MnNiAl2 [I4/mmm], neutral Mn vacancy by r²SCAN with the RPA's correction -> manganese vacancy energy E_vac with the random-phase approximation (RPA) correction -0.46 eV